Calculated properties

AlN (wurtzite), La content 16.7% of cation sites, (0001) film at +2% biaxial strain, one quasi-random Al40La8N48 cell; GGA-PBEsol (remark: not checked against measurements); ε_⊥^S (static, E ⊥ c) 12.29; κ_33 (static, fixed strain) 14.44
w-Al0.75Sc0.25N with 2.08% of the anion sites occupied by C and 2.08% by O, stress-free, one quasi-random Al36Sc12CN46O cell; r²SCAN; ε_⊥^S (static, E ⊥ c) 9.10; κ_33 (static, fixed strain) 12.85
wurtzite BeO with Mg on 8.33% of the cation sites, stress-free, one quasi-random Be44Mg4O48 cell; r²SCAN (remark: not checked against measurements); ε_⊥^S (static, E ⊥ c) 7.02; κ_33 (static, fixed strain) 8.05; ordinary component of the high-frequency dielectric tensor, E ⊥ c 2.94; ε_zz^∞ (z ∥ c) 2.99
ZnO (wurtzite), Ca content 33.3% of cation sites, stress-free, one quasi-random Zn32Ca16O48 cell; GGA-PBEsol (remark: not checked against measurements); ε_⊥^S (static, E ⊥ c) 8.93; κ_33 (static, fixed strain) 11.45
wurtzite Al0.75Sc0.25N with O on 6.25% of the anion sites and compensating vacancies on 2.08% of the cation sites, (0001) film at -2% biaxial strain, one quasi-random Al35Sc12N45O3 cell; r2SCAN+rVV10 (remark: not checked against measurements); ε_⊥^S (static, E ⊥ c) 8.65; κ_33 (static, fixed strain) 10.82
wurtzite AlN with Be on 12.5% of the cation sites and Sn on 12.5% of the cation sites, stress-free, one quasi-random Al36Be6Sn6N48 cell; HSE06; ε_⊥^S (static, E ⊥ c) 9.00; κ_33 (static, fixed strain) 10.55
Ca-Ti co-doped wurtzite AlN with 8.33% Ca and 8.33% Ti on the cation sites, (0001) film at +1% biaxial strain, one quasi-random Al40Ca4Ti4N48 cell; LDA (remark: not checked against measurements); ε_⊥^S (static, E ⊥ c) 9.56; κ_33 (static, fixed strain) 12.20
wurtzite AlN with Mg on 12.5% of the cation sites and Mo on 4.17% of the cation sites, stress-free, one quasi-random Al40Mg6Mo2N48 cell; GGA-PBEsol; ε_⊥^S (static, E ⊥ c) 9.47; κ_33 (static, fixed strain) 12.27
Ca-Si co-doped wurtzite AlN with 8.33% Ca and 8.33% Si on the cation sites, (0001) film at +2% biaxial strain, one quasi-random Al40Ca4Si4N48 cell; LDA (remark: not checked against measurements); ε_⊥^S (static, E ⊥ c) 9.12; κ_33 (static, fixed strain) 10.80
scandium-doped wurtzite GaN (16.7% of cation sites) with dopants only in alternate basal planes, stress-free, Ga40Sc8N48 cell; LDA (remark: not checked against measurements); ε_⊥^S (static, E ⊥ c) 10.46; κ_33 (static, fixed strain) 11.69
Zn-Zr co-doped wurtzite AlN with 8.33% Zn and 8.33% Zr on the cation sites, (0001) film at -1% biaxial strain, one quasi-random Al40Zn4Zr4N48 cell; LDA (remark: not checked against measurements); ε_⊥^S (static, E ⊥ c) 9.07; κ_33 (static, fixed strain) 11.91
Be-Ge co-doped wurtzite AlN with 25% Be and 25% Ge on the cation sites, stress-free, one quasi-random Al24Be12Ge12N48 cell; LDA; ε_⊥^S (static, E ⊥ c) 9.36; κ_33 (static, fixed strain) 10.57
Mg-W co-doped wurtzite GaN with 25% Mg and 8.33% W on the cation sites, stress-free, one quasi-random Ga32Mg12W4N48 cell; HSE06 (remark: not checked against measurements); ε_⊥^S (static, E ⊥ c) 11.02; κ_33 (static, fixed strain) 12.24
wurtzite Al0.75Sc0.25N with Ca on 4.17% of the cation sites and Si on 4.17% of the cation sites, stress-free, one quasi-random Al32Sc12Si2Ca2N48 cell; r²SCAN; ε_⊥^S (static, E ⊥ c) 9.39; κ_33 (static, fixed strain) 12.44
wurtzite AlN with Ca on 8.33% of the cation sites and Hf on 8.33% of the cation sites, (0001) film at -2% biaxial strain, one quasi-random Al40Ca4Hf4N48 cell; r2SCAN+rVV10 (remark: not checked against measurements); ε_⊥^S (static, E ⊥ c) 8.50; κ_33 (static, fixed strain) 10.45
wurtzite Al0.67Sc0.33N with Ca on 8.33% of the cation sites and O on 8.33% of the anion sites, stress-free, one quasi-random Al28Sc16Ca4N44O4 cell; LDA; ε_⊥^S (static, E ⊥ c) 10.04; κ_33 (static, fixed strain) 13.81
wurtzite AlN with Sc on 41.7% of the cation sites, (0001) film at +3% biaxial strain, one quasi-random Al28Sc20N48 cell; r²SCAN (remark: not checked against measurements); ε_⊥^S (static, E ⊥ c) 10.32; κ_33 (static, fixed strain) 19.53
Be-Ge co-doped wurtzite AlN with 8.33% Be and 8.33% Ge on the cation sites, stress-free, one quasi-random Al40Be4Ge4N48 cell; r²SCAN; ε_⊥^S (static, E ⊥ c) 8.27; κ_33 (static, fixed strain) 9.78
wurtzite Zn0.67Mg0.33O doped with Y (8.33% of cation sites), charge-compensated by cation vacancies (4.17% of cation sites), stress-free, one quasi-random Zn26Mg16Y4O48 cell; r2SCAN+rVV10 (remark: not checked against measurements); ε_⊥^S (static, E ⊥ c) 8.40; κ_33 (static, fixed strain) 10.38
wurtzite Al0.75Sc0.25N with Ga on 16.7% of the cation sites, (0001) film at +3% biaxial strain, one quasi-random Al28Sc12Ga8N48 cell; r²SCAN (remark: not checked against measurements); ε_⊥^S (static, E ⊥ c) 10.00; κ_33 (static, fixed strain) 14.03
Zn-Ge co-doped wurtzite AlN with 4.17% Zn and 4.17% Ge on the cation sites, stress-free, one quasi-random Al44Zn2Ge2N48 cell; r²SCAN; ε_⊥^S (static, E ⊥ c) 7.97; κ_33 (static, fixed strain) 9.34
wurtzite Al0.75Sc0.25N with Zn on 6.25% of the cation sites and compensating vacancies on 2.08% of the N sites, stress-free, one quasi-random Al33Sc12Zn3N47 cell; HSE06; ε_⊥^S (static, E ⊥ c) 8.99; κ_33 (static, fixed strain) 11.50
wurtzite AlN with Sr on 4.17% of the cation sites and Zr on 4.17% of the cation sites, stress-free, one quasi-random Al44Sr2Zr2N48 cell; r²SCAN; ε_⊥^S (static, E ⊥ c) 8.55; κ_33 (static, fixed strain) 11.12
Zn-W co-doped wurtzite AlN with 25% Zn and 8.33% W on the cation sites, stress-free, one quasi-random Al32Zn12W4N48 cell; HSE06; ε_⊥^S (static, E ⊥ c) 10.03; κ_33 (static, fixed strain) 11.56